Crystal & Space group & Functional & Heat of formation [eV atom⁻¹] \\
\hline
Cl6 Ni1 Sr1 & R$\bar{3}$, rhombohedral & PBEsol & -1.15 \\